DFT results

With DFT-HSE06, we obtain for CuBGe4N4 (No. 215) (remark: doubtful: two programs disagree under PBEsol) a mean NN distance of 1.692 Å, a length of lattice vector a of 6.457 Å and a Ge-site bond distance averaged over the first neighbor shell of 1.619 Å. With DFT-PBEsol, we obtain for the W-Mo-Ni compound WMo2Ni (No. 123) (remark: without LO-TO splitting) an ω_max(Γ) of 270 cm^-1. Calculations on the Hf-Ni compound HfNi7 (No. 187) with DFT-PBEsol yield a heat of formation of -0.19 eV per atom. Calculations on C7H7IO4 (P-1) with rVV10 (remark: doubtful) yield an electron effective mass m* of 6.63 m_e. With DFT-r2SCAN, we obtain for D019 Co3W (No. 194) (+2.4% biaxial strain in the (0001) plane) (remark: doubtful) a strain-induced change in total energy of 23.80 meV per atom and an average in-plane stress (tensile positive) of 13.16 GPa. Calculations on the calcium silver silicide CaAg6Si2 (No. 123) with SCAN+rVV10 yield a heat of formation of -0.16 eV per atom. With DFT-HSE06, we obtain for MgYAu2 (P4/mmm) a volume of 20.6 Å3/atom. Calculations on 1T-HfTe2 (-1.6% uniaxial strain along [11-20]) with rev-vdW-DF2 yield a volume of 29.5 Å3/atom. Calculations on the Ta-Cr compound TaCr8 (No. 139) with v2-sregTM yield an average DOS within approximately ±0.2 eV of the Fermi level of 0.593 states/eV per atom. Calculations on zinc-blende BeS (F-43m) (+2% biaxial strain in the (001) plane, other dimensions held) with DFT-r2SCAN yield a directional harmonic mean hole mass ⟨1/mh*⟩⁻¹ of 0.515 m_e, a strain-induced change in total energy of 7.657 meV per atom and an average in-plane stress (tensile positive) of 4.214 GPa. Calculations on the Co-Al compound CoAl2 (No. 225) with LDA (VWN) yield an average DOS within approximately ±0.2 eV of the Fermi level of 0.620 states/eV per atom and a ⟨vF⟩ of 5.724 10⁵ m/s. With BEEF-vdW, we obtain for ZrMnRhGe (F-43m) (remark: without LO-TO splitting) an ω_max(Γ) of 220 cm^-1. Calculations on Hf6NO (R-3) with AM05 yield an average DOS within approximately ±0.4 eV of the Fermi level of 0.557 states/eV per atom. With PET-OMat-S (machine-learned potential), we obtain for the magnesium lead zinc sulfide MgPb2ZnS4 (No. 82) (remark: doubtful: it relaxed to a cell whose proportions differ from the given one's by over 8%; without LO-TO splitting) an ω_max(Γ) of 305 cm^-1. Calculations on the Co-Ni-Sn compound CoNiSn (No. 216) with MS-PBEl (remark: not the ground state) yield a magnetization M of 0.71 μB per atom. Calculations on Cd2STe (No. 26) with DFT-r2SCAN yield a bulk modulus K of 49 GPa. Calculations on C24H14N2O2Te2 (No. 14) with HSE06+D3 yield a theoretical smallest direct gap of 1.614 eV. With DFT-PBEsol, we obtain for the Rb-K-Cd-Bi compound Rb2K2CdBi2 (No. 166) a heat of formation of -0.34 eV per atom. With DFT-PBEsol, we obtain for the strontium lead oxide SrPbO3 (No. 167) (remark: without LO-TO splitting) an ω_max(Γ) of 605 cm^-1. With DFT-r2SCAN, we obtain for CaAu2SiSe4 (I222) a volume of 26.5 Å3/atom. With DFT-r2SCAN, we obtain for AgSn2Se3 (Immm) (+2% biaxial strain in the (001) plane) a length of lattice vector a of 4.217 Å, a length of lattice vector b of 5.871 Å, a c lattice constant of 12.07 Å, a mass per unit volume of 6.468 g cm⁻³, a mean NN distance of 2.909 Å and a shortest Sn–neighbor distance in the first coordination shell of 2.923 Å. With PET-OMat-S+D3(BJ) (machine-learned potential), we obtain for the gallium aluminum selenide GaAlSe3 (No. 36) (-1% uniaxial strain along [001]) a strain-induced change in total energy of 0.792 meV per atom and an axial stress under uniaxial loading (tensile positive) of -1.090 GPa. Calculations on TaIrO4 (Pmn21) with MACE-MPA-0 (machine-learned potential) yield a volume of 11.6 Å3/atom. With r2SCAN+D3(BJ), we obtain for ReWS2Te2 (No. 8) (at 2 GPa) a length of lattice vector a of 26.72 Å, a length of lattice vector b of 3.245 Å, a c lattice constant of 5.851 Å, a mass per unit volume of 9.215 g cm⁻³, a mean NN distance of 2.487 Å and a shortest Te–neighbor distance in the first coordination shell of 2.636 Å. Calculations on the Pt-Tl compound Pt2Tl3 (No. 164) with DFT-HSE06 yield an average DOS within approximately ±0.2 eV of the Fermi level of 0.189 states/eV per atom, a modulus of rigidity (Hill average) of 17.00 GPa, a Young's modulus (Voigt–Reuss–Hill average) of 47.92 GPa, a C11 of 95.77 GPa, a C12 of 79.68 GPa and a C13 of 72.17 GPa. With DFT-HSE06, we obtain for the rubidium gold germanide Rb3AuGe4 (No. 59) (on the lattice of Cs3AuGe4) a theoretical smallest direct gap of 1.371 eV. Calculations on SrPt3B (P4mm) (on the lattice of CaPt3B) with AM05 yield an average DOS within approximately ±0.2 eV of the Fermi level of 0.342 states/eV per atom. With PET-OMat-S (machine-learned potential), we obtain for the Cr-Ru compound CrRu2 (No. 12) a heat of formation of 0.05 eV per atom. Calculations on ThBi (Imma) with DFT-HSE06 (remark: doubtful: it includes the strain energy of another functional's geometry) yield a ΔE vs. R-3m order of -70.00 meV per atom. Calculations on the Hf-Ru-Al compound Hf2RuAl3 (No. 194) with DFT-HSE06 yield a C33 of 303.0 GPa, a C44 of 118.4 GPa, a νH of 0.254, an aggregate compressional wave velocity VP of 5.570 km s⁻¹, a transverse sound velocity vt of the polycrystalline aggregate of 3.200 km s⁻¹ and an elastic Debye temperature θD of 414.0 K. Calculations on the magnesium tantalum nitride Mg2TaN3 (No. 15) (+1.5% uniaxial strain along [010]) with DFT-PBEsol yield an electron effective mass m* of 0.58 m_e. Calculations on WNbGe2Si2 (No. 12) with revTPSS yield an average DOS within approximately ±0.2 eV of the Fermi level of 0.260 states/eV per atom.